Calculated properties

Calculations on a Ge vacancy near the interface of SiO2 on relaxed Si0.25Ge0.75(001) (9.0 Å into the Si0.25Ge0.75 from interface 2, at a site bonded to 3 Ge + 1 Si) with TASK (remark: one site in one model; a nearby site is lower; a lower state of another sort isn't counted; not converged with the cell's size; the same calculation in HSE06 missed its lab check) yield a spacing of the (q/q−1) and (q+1/q) charge transition levels, U_eff = ε(q/q−1) − ε(q+1/q), at q = 0 of 0.30 eV, a spacing of the (q/q−1) and (q+1/q) charge transition levels, U_eff = ε(q/q−1) − ε(q+1/q), at q = -1 of 0.35 eV and a spacing of the (q/q−1) and (q+1/q) charge transition levels, U_eff = ε(q/q−1) − ε(q+1/q), at q = -2 of 0.43 eV.
Calculations on O_i point defect near the interface of a-Al$_{2}$O$_{3}$ on a-InGa$_{3}$Zn$_{2}$O$_{8}$ (charge-dependent bonding (0: 1 Al + 1 O, -2: 3 Al), 5.4 Å within a-Al$_{2}$O$_{3}$ from interface 1) with TASK (remark: one site in one model; the same calculation in HSE06 missed its lab check) yield a spacing of the (q/q−1) and (q+1/q) charge transition levels, U_eff = ε(q/q−1) − ε(q+1/q), at q = -1 of -1.03 eV.
With HSE06 hybrid DFT, we obtain for interstitial H near the interface of orthorhombic Hf0.5Zr0.5O2(100) on amorphous Al2O3 (6.4 Å into the orthorhombic Hf0.5Zr0.5O2 from interface 1, bonded to 1 O at charge +1, bonded to 1 Hf + 2 Zr at charge -1) (remark: one site in one model; the H stays a proton, with its electrons on the stack's own atoms; this method missed its lab check) a spacing of the (q/q−1) and (q+1/q) charge transition levels, U_eff = ε(q/q−1) − ε(q+1/q), at q = 0 of -2.53 eV.
With HISS, we obtain for a Ga vacancy near the SiO$_{2}$/GaN(1$\bar{1}$00) interface (in GaN, 6.3 Å from interface 1, bonded to 4 N atoms) (remark: one site in one model; the same calculation in HSE06 missed its lab check) a spacing of the (q/q−1) and (q+1/q) charge transition levels, U_eff = ε(q/q−1) − ε(q+1/q), at q = -1 of 0.59 eV and a spacing of the (q/q−1) and (q+1/q) charge transition levels, U_eff = ε(q/q−1) − ε(q+1/q), at q = -2 of 0.52 eV.
Calculations on V_W in the near-interface region of amorphous HfO$_{2}$ on a WS$_{2}$ monolayer (3.1 Å from interface 2 on the monolayer WS$_{2}$ side, 6-fold S-coordinated site) with HISS (remark: one site in one model; the carrier is trapped on other atoms nearby; not converged with the cell's size; the same calculation in HSE06 missed its lab check) yield a spacing of the (q/q−1) and (q+1/q) charge transition levels, U_eff = ε(q/q−1) − ε(q+1/q), at q = +1 of 0.25 eV, a spacing of the (q/q−1) and (q+1/q) charge transition levels, U_eff = ε(q/q−1) − ε(q+1/q), at q = 0 of -0.15 eV and a spacing of the (q/q−1) and (q+1/q) charge transition levels, U_eff = ε(q/q−1) − ε(q+1/q), at q = -3 of 0.58 eV.
Calculations on interstitial O near the interface of amorphous Al2O3 on amorphous InGaZnO4 (5.0 Å into the amorphous Al2O3 from interface 2, bonded to 1 O at charge +2, bonded to 3 Al at charge -2) with TASK (remark: one site in one model; not converged with the cell's size; its depth differs with its charge; the same calculation in HSE06 missed its lab check) yield a spacing of the (q/q−1) and (q+1/q) charge transition levels, U_eff = ε(q/q−1) − ε(q+1/q), at q = +1 of -0.17 eV, a spacing of the (q/q−1) and (q+1/q) charge transition levels, U_eff = ε(q/q−1) − ε(q+1/q), at q = 0 of 0.97 eV and a spacing of the (q/q−1) and (q+1/q) charge transition levels, U_eff = ε(q/q−1) − ε(q+1/q), at q = -1 of -0.02 eV.
With TASK, we obtain for substitutional N on the O site near the interface of Al$_{2}$O$_{3}$ on Al$_{0.25}$Ga$_{0.75}$N(0001) (depth 1.1 Å in a-Al$_{2}$O$_{3}$ from interface 2 with the N face (000$\bar{1}$) of Al$_{0.25}$Ga$_{0.75}$N, site with 3 Al neighbours) (remark: one site in one model; the same calculation in HSE06 missed its lab check) a spacing of the (q/q−1) and (q+1/q) charge transition levels, U_eff = ε(q/q−1) − ε(q+1/q), at q = 0 of 1.47 eV.
With r2SCAN meta-GGA, we obtain for C interstitial defect in the vicinity of the nitrided SiO$_{2}$/4H-SiC{0001} polar-face interface (0.6 Å into the amorphous SiO2 from interface 2, the C face, (000-1), of 4H-SiC against nitrided SiO2, bonded to 1 C + 1 O at charge +2, bonded to 1 C + 1 O + 1 Si at charge -2) (remark: one site in one model; includes a wider rearrangement of the stack; the same calculation in HSE06 missed its lab check) a spacing of the (q/q−1) and (q+1/q) charge transition levels, U_eff = ε(q/q−1) − ε(q+1/q), at q = +1 of 0.11 eV.
Calculations on Co on Si's site near the interface of pseudomorphic Si0.75Ge0.25 on Si(001) (2.1 Å into the Si0.75Ge0.25 from interface 1, at a site bonded to 4 Si) with r2SCAN meta-GGA (remark: one site in one model; not converged with the cell's size) yield a spacing of the (q/q−1) and (q+1/q) charge transition levels, U_eff = ε(q/q−1) − ε(q+1/q), at q = 0 of 0.35 eV.
With TASK, we obtain for V_Al near the Al$_{0.5}$Ga$_{0.5}$N/GaN(0001) interface, with the Al$_{0.5}$Ga$_{0.5}$N pseudomorphic (6.0 Å into the Al$_{0.5}$Ga$_{0.5}$N from interface 2, the N-face (000$\bar{1}$) of GaN against Al$_{0.5}$Ga$_{0.5}$N, site bonded to 4 N) (remark: one site in one model; the defect moves or rebonds away from this site; not converged with the cell's size; a broken-symmetry spin state; the same calculation in HSE06 missed its lab check) a spacing of the (q/q−1) and (q+1/q) charge transition levels, U_eff = ε(q/q−1) − ε(q+1/q), at q = +2 of -0.73 eV.
Calculations on In on P's site near the interface of pseudomorphic In0.5Ga0.5As on InP(001) (8.1 Å into the InP from interface 1, at a site bonded to 4 In) with TASK (remark: one site in one model; the same calculation in HSE06 missed its lab check) yield a spacing of the (q/q−1) and (q+1/q) charge transition levels, U_eff = ε(q/q−1) − ε(q+1/q), at q = 0 of 0.35 eV and a spacing of the (q/q−1) and (q+1/q) charge transition levels, U_eff = ε(q/q−1) − ε(q+1/q), at q = -1 of 0.44 eV.
With DD-PBE0, we obtain for interstitial O in amorphous In-Ga-Zn-O with an In:Ga:Zn atomic ratio of 4:1:1 (at a site where it rests at charge 0 as a peroxide ion, with O bonded to In at 2.32 Å, In at 2.35 Å, Zn at 2.49 Å, and O bonded to In at 2.24 Å, In at 2.27 Å, In at 2.62 Å) (remark: a learned potential made the glass; not checked against measurements, and a related check on crystals missed; a single hole may be bound too weakly; one site in one model; includes a lasting rearrangement of the glass) a correlation energy U of -1.05 eV.
With HISS, we obtain for interstitial O near the interface of SiO2 on the polar faces of Al0.25Ga0.75N (5.1 Å into the Al0.25Ga0.75N from interface 2, the N face, (000-1), of Al0.25Ga0.75N against SiO2, bonded to 2 Al + 2 Ga at charge +2, bonded to 3 Al at charge -2) (remark: one site in one model; not converged with the cell's size; the same calculation in HSE06 missed its lab check) a spacing of the (q/q−1) and (q+1/q) charge transition levels, U_eff = ε(q/q−1) − ε(q+1/q), at q = -1 of -1.04 eV.
With TASK, we obtain for H_i near the SiO$_{2}$/Si$_{0.5}$Ge$_{0.5}$(001) interface, Si$_{0.5}$Ge$_{0.5}$ strained to Si (1.1 Å from interface 2 in a-SiO$_{2}$, bonded to 1 O for q = +1 and to 1 Si for q = -1) (remark: one site in one model; its rebonding leaves an atom further out short of a bond; the same calculation in HSE06 missed its lab check) a spacing of the (q/q−1) and (q+1/q) charge transition levels, U_eff = ε(q/q−1) − ε(q+1/q), at q = 0 of 0.59 eV.
With HISS, we obtain for N-vacancy defect near the interface between Al$_{2}$SiO$_{5}$ and GaN(0001) (depth 1.5 Å in GaN, interface 1 = Ga-polar (0001) GaN meeting Al$_{2}$SiO$_{5}$, 4 Ga nearest neighbours) (remark: one site in one model; a charge may be bound only by the small cell; the same calculation in HSE06 missed its lab check) a spacing of the (q/q−1) and (q+1/q) charge transition levels, U_eff = ε(q/q−1) − ε(q+1/q), at q = -1 of 1.79 eV and a spacing of the (q/q−1) and (q+1/q) charge transition levels, U_eff = ε(q/q−1) − ε(q+1/q), at q = -2 of -0.23 eV.
Calculations on W substituting for Si near the interface of SiO$_{2}$ on Si$_{3}$N$_{4}$ (1.2 Å from interface 2 in a-SiO$_{2}$, coordinated by 1 N and 3 O) with r2SCAN meta-GGA (remark: one site in one model; includes a wider rearrangement of the stack; not converged with the cell's size; the same calculation in HSE06 missed its lab check) yield a spacing of the (q/q−1) and (q+1/q) charge transition levels, U_eff = ε(q/q−1) − ε(q+1/q), at q = -1 of -0.10 eV.